HfSnSi₂O₈ (I4̄m2, #119) / LAK (remark: doubtful: it includes the strain energy of another functional's geometry) / energy of formation -3.0 eV/atom
ordered GeTe₀.₂₅S₀.₇₅ (Pm3̄m, #221) / MS2 / energy of formation -0.1 eV/atom
Sn₃Ge₄C₃ (Cm, #8) / LAK (remark: doubtful: it includes the strain energy of another functional's geometry) / energy of formation 0.7 eV/atom
Ta₂V₂CN₃ (Fmm2, #42) / MACE-MPA-0 (machine-learned potential) / energy of formation -0.8 eV/atom